First-principles data

We ran DFT (PBE) on a (10-10)-oriented TaNb2C3 surface in P-3m1 (11.0 Å thick film) and found that its ⟨dNN⟩ is 2.127 Å, its slab thickness between the outermost nuclei is 9.747 Å and its minimum atomic pair distance r_min is 2.037 Å.

When ordered CdS0.5Se0.5 in P3m1 is calculated with DFT (PBEsol), the theoretical maximum gap around the Fermi energy is 0.610 eV and the theoretical energy gap between occupied and unoccupied states is 0.610 eV.

When a neutral missing S atom in NbWS2Se2 in P-6m2 (supercell size: 24 atoms) is calculated with PBE+D3(BJ) (remark: doubtful), the electronic DOS in a window of about ±0.4 eV centered on the Fermi energy is 0.312 states/eV per atom.

When the (100) surface of TiNbGeSi3 in C2 (8.4 Å film) is calculated with DFT (PBEsol), the E_surf is 2.0 J/m2.